{"formula": "RbKPdCl4", "sg": "No. 47", "xc": "DFT-PBEsol", "electron effective mass [m0]": 1.06}